Calculations on Hf6RuRh5 (Cmmm) with r²SCAN yield a field gradient Vzz (Ru) of -1.44 ×10²¹ V/m², a field gradient's asymmetry (Ru) of 0.31, a quadrupole coupling size (Ru) of 16.1 MHz and a highest NQR line (Ru) of 4.73 MHz.

Calculations on barium tantalum molybdenum oxide (Ba3Ta2MoO9) (P-3m1) with r2SCAN+U yield a field gradient Vzz (Ta) of 1.19 ×10²¹ V/m², a field gradient's asymmetry (Ta) of 0.00, a quadrupole coupling size (Ta) of 91.5 MHz, a highest NQR line (Ta) of 19.6 MHz, a field gradient Vzz (Mo) of -0.33 ×10²¹ V/m² and a field gradient's asymmetry (Mo) of 0.00.

With r²SCAN, we obtain for VCrPd4 (P4/mmm) a field gradient Vzz (V) of 1.80 ×10²¹ V/m², a field gradient's asymmetry (V) of 0.00, a quadrupole coupling size (V) of 2.26 MHz, a highest NQR line (V) of 0.484 MHz and a field gradient Vzz (Cr) of 0.01 ×10²¹ V/m².

With r²SCAN, we obtain for AgAsS2 (Cc) a field gradient Vzz (Ag) of -4.18 ×10²¹ V/m², a field gradient's asymmetry (Ag) of 1, a field gradient Vzz (As) of -19.0 ×10²¹ V/m², a field gradient's asymmetry (As) of 0.30, a quadrupole coupling size (As) of 143 MHz and a highest NQR line (As) of 72.4 MHz.

With r²SCAN, we obtain for Ti2FeRu2Rh3B2 (Pbam) a field gradient Vzz (Ti) of 1.84 ×10²¹ V/m², a field gradient's asymmetry (Ti) of 0.28, a quadrupole coupling size (Ti) of 11.0 MHz, a highest NQR line (Ti) of 2.34 MHz, a field gradient Vzz (Fe) of 1.36 ×10²¹ V/m² and a field gradient's asymmetry (Fe) of 0.90.

With r2SCAN+rVV10, we obtain for C5H3BrO2 (P21/c) a field gradient Vzz (Br) of 80.5 ×10²¹ V/m², a field gradient's asymmetry (Br) of 0.09, a quadrupole coupling size (Br) of 601 MHz and a highest NQR line (Br) of 301 MHz.

With r2SCAN+rVV10, we obtain for cesium silver chloride (Cs6AgCl5) (C2/m) a field gradient Vzz (Ag) of -0.126 ×10²¹ V/m² and a field gradient's asymmetry (Ag) of 0.05.

Calculations on intermetallic Fe2NiPt6 (Fmmm) with r²SCAN yield a field gradient Vzz (Fe) of -1.71 ×10²¹ V/m², a field gradient's asymmetry (Fe) of 0.22, a field gradient Vzz (Ni) of 1.54 ×10²¹ V/m², a field gradient's asymmetry (Ni) of 0.20, a quadrupole coupling size (Ni) of 6.02 MHz and a highest NQR line (Ni) of 3.03 MHz.

With r²SCAN, we obtain for intermetallic MgVPd2 (P4/mmm) a field gradient Vzz (Mg) of -0.28 ×10²¹ V/m², a field gradient's asymmetry (Mg) of 0.69, a quadrupole coupling size (Mg) of 1.37 MHz, a highest NQR line (Mg) of 0.382 MHz, a field gradient Vzz (V) of 3.31 ×10²¹ V/m² and a field gradient's asymmetry (V) of 0.32.

With r²SCAN, we obtain for potassium germanide (KGe) (I41/acd) a field gradient Vzz (Ge) of -3.04 ×10²¹ V/m², a field gradient's asymmetry (Ge) of 0.70, a quadrupole coupling size (Ge) of 14.4 MHz and a highest NQR line (Ge) of 2.30 MHz.

Calculations on intermetallic La3NiGa3 (C2/m) with r²SCAN yield a field gradient Vzz (Ni) of 2.65 ×10²¹ V/m², a field gradient's asymmetry (Ni) of 0.79, a quadrupole coupling size (Ni) of 10.4 MHz and a highest NQR line (Ni) of 5.70 MHz.

Calculations on ZrOsSi (Pnma) with r²SCAN yield a field gradient Vzz (Zr) of -4.30 ×10²¹ V/m², a field gradient's asymmetry (Zr) of 0.65, a quadrupole coupling size (Zr) of 18.3 MHz, a highest NQR line (Zr) of 5.13 MHz, a field gradient Vzz (Si) of 1.75 ×10²¹ V/m² and a field gradient's asymmetry (Si) of 0.32.

Calculations on strontium chromium manganese phosphide (SrCrMnP2) (I-4m2) with r²SCAN yield a field gradient Vzz (Sr) of -1.72 ×10²¹ V/m², a field gradient's asymmetry (Sr) of 0.00, a quadrupole coupling size (Sr) of 12.7 MHz, a highest NQR line (Sr) of 2.12 MHz, a field gradient Vzz (Cr) of 2.07 ×10²¹ V/m² and a field gradient's asymmetry (Cr) of 0.00.

Calculations on sodium indium bromide (Na5InBr6) (C2/m) with r2SCAN+rVV10 yield a field gradient Vzz (In) of 0.76 ×10²¹ V/m², a field gradient's asymmetry (In) of 0.38, a quadrupole coupling size (In) of 14.1 MHz and a highest NQR line (In) of 2.32 MHz.

With r²SCAN, we obtain for intermetallic BaIn5 (P6/mmm) a field gradient Vzz (Ba) of -0.53 ×10²¹ V/m², a field gradient's asymmetry (Ba) of 0.00, a quadrupole coupling size (Ba) of 3.02 MHz and a highest NQR line (Ba) of 1.51 MHz.

Calculations on SrCaBiAmO6 (P-1) with r²SCAN yield a field gradient Vzz (Sr) of -4.54 ×10²¹ V/m², a field gradient's asymmetry (Sr) of 0.38, a quadrupole coupling size (Sr) of 33.4 MHz, a highest NQR line (Sr) of 5.51 MHz, a field gradient Vzz (Ca) of -3.75 ×10²¹ V/m² and a field gradient's asymmetry (Ca) of 0.42.

With r²SCAN, we obtain for HfCuGe (P63/mmc) a field gradient Vzz (Hf) of -16.3 ×10²¹ V/m², a field gradient's asymmetry (Hf) of 0.00, a quadrupole coupling size (Hf) of 1330 MHz, a highest NQR line (Hf) of 285 MHz, a field gradient Vzz (Cu) of 0.58 ×10²¹ V/m² and a field gradient's asymmetry (Cu) of 0.00.

With r²SCAN, we obtain for Cs3Re4O4(PO4)3 (P-43m) a field gradient Vzz (Cs) of 15.5 ×10²¹ V/m², a field gradient's asymmetry (Cs) of 0.06, a quadrupole coupling size (Cs) of 1.29 MHz, a highest NQR line (Cs) of 0.275 MHz, a field gradient Vzz (Re) of 10.6 ×10²¹ V/m² and a field gradient's asymmetry (Re) of 0.27.

Calculations on intermetallic CaIrInSn (Cmc21) with r²SCAN yield a field gradient Vzz (Ca) of -3.64 ×10²¹ V/m², a field gradient's asymmetry (Ca) of 0.91, a quadrupole coupling size (Ca) of 3.60 MHz, a highest NQR line (Ca) of 0.702 MHz, a field gradient Vzz (In) of 11.1 ×10²¹ V/m² and a field gradient's asymmetry (In) of 0.01.

Calculations on La3RhPd2In2Sn (Amm2) with r²SCAN yield a field gradient Vzz (Rh) of -3.41 ×10²¹ V/m², a field gradient's asymmetry (Rh) of 0.35, a field gradient Vzz (Pd) of 15.2 ×10²¹ V/m², a field gradient's asymmetry (Pd) of 0.26, a quadrupole coupling size (Pd) of 243 MHz and a highest NQR line (Pd) of 71.9 MHz.

Calculations on thallium calcium chloride (Tl2CaCl4) (Pbca) with r2SCAN+rVV10 yield a field gradient Vzz (Tl) of 1.94 ×10²¹ V/m², a field gradient's asymmetry (Tl) of 0.62, a field gradient Vzz (Ca) of 0.69 ×10²¹ V/m², a field gradient's asymmetry (Ca) of 0.30, a quadrupole coupling size (Ca) of 0.676 MHz and a highest NQR line (Ca) of 0.143 MHz.

Calculations on intermetallic YMg3Cu3 (P63/m) with r²SCAN yield a field gradient Vzz (Y) of -0.90 ×10²¹ V/m², a field gradient's asymmetry (Y) of 0.00, a field gradient Vzz (Mg) of 0.49 ×10²¹ V/m², a field gradient's asymmetry (Mg) of 0.25, a quadrupole coupling size (Mg) of 2.34 MHz and a highest NQR line (Mg) of 0.694 MHz.

Calculations on TlLuP2S6 (P21) with r²SCAN yield a field gradient Vzz (Tl) of -4.55 ×10²¹ V/m², a field gradient's asymmetry (Tl) of 0.60, a field gradient Vzz (Lu) of 7.83 ×10²¹ V/m², a field gradient's asymmetry (Lu) of 0.29, a quadrupole coupling size (Lu) of 660 MHz and a highest NQR line (Lu) of 140 MHz.

Calculations on SrHo2CuO5 (Pnma) with r2SCAN+U yield a field gradient Vzz (Sr) of 7.54 ×10²¹ V/m², a field gradient's asymmetry (Sr) of 0.54, a quadrupole coupling size (Sr) of 55.6 MHz, a highest NQR line (Sr) of 9.05 MHz, a field gradient Vzz (Cu) of -13.6 ×10²¹ V/m² and a field gradient's asymmetry (Cu) of 0.02.